Computed values

Task: estimate the r2SCAN result for the (100) surface of NaLaNi4In4 [No. 10] (remark: on the Na side of (100), C next to In and Ni, O to In and Na).
Answer: activation barrier Ea for dissociative adsorption of CO(g) calculated with the r2SCAN functional 0.47 eV, CO dissociation barrier relative to the adsorbed molecule at the r2SCAN level 1.61 eV and r2SCAN TS energy for CO dissociation relative to the gas-phase molecule and clean surface 0.47 eV